Simulation summary

Ag3Cr2O8 (#64) was studied in r2SCAN, where its spontaneous magnetization equals 0.063 T and its DOS spin polarization at E_F equals -54 %. Within r2SCAN + spin-orbit coupling, InLa2Ni9 (#65) is found to have a magnetocrystalline anisotropy coefficient of 0.067 MJ/m³, a magnetic anisotropy energy (MAE) of 0.025 meV per magnetic atom and a magnetization due to electron spin of 0.12 T. Hf2CoIrBi2 (Pm) was studied in r2SCAN, where its atomic volume equals 20.8 Å³/atom. BaMnO3 (#187) was studied in r2SCAN+U, where its net magnetic moment μ equals 0.00 μ_B/atom. Nb4VRu5 (P4/mmm) was studied in r2SCAN, where its enthalpy of formation equals -0.25 eV atom⁻¹. ordered NbW1.5Mo1.5 (#71) was studied in r2SCAN, where its volume-normalized absorption cross section of a small nanosphere in water (400–700 nm) equals 11 μm²/μm³ and its volume-normalized absorption cross section of a small nanosphere in water (700–1350 nm) equals 4.0 μm²/μm³. Within r2SCAN+U, MnO6PtTi (#163) is found to have a Mn-projected spin moment magnitude from a calculation with spin-orbit coupling of 2.63 Bohr magnetons. Mo2NPtW (#123) was studied in r2SCAN, where its N(E_F) including spin-orbit coupling equals 0.69 per eV per atom. Within r2SCAN, C2Cs2O6Pd (#12) is found to have a nearest-neighbour C–O distance of 1.25 Å, a nearest-neighbour Pd–O distance of 2.03 Å and a nearest-neighbour Cs–O distance of 3.01 Å. Within r2SCAN+rVV10, C26H10F2N4S2 (#2) is found to have an elastic constant C45 of 2.7 GPa, an elastic constant C46 of -1.5 GPa and an elastic constant C56 of -1.9 GPa. Within r2SCAN, CuF6KZn (#74) is found to have a nearest-neighbour Cu–F distance of 1.88 Å, a nearest-neighbour Zn–F distance of 1.96 Å and a nearest-neighbour K–F distance of 2.76 Å. Within r2SCAN, Bi2F8Pb (#12) is found to have a density-of-states mass of conduction electrons of 3.4 m0, an effective DOS N_c (T = 300 K) of 1.6e+20 per cm³, a splitting between the lowest and second-lowest conduction bands of 0.01 eV, an effective mass of holes of 2.2 m0, a density of states effective mass of holes of 3.3 m0 and a N_v at 300 K of 1.5e+20 per cm³.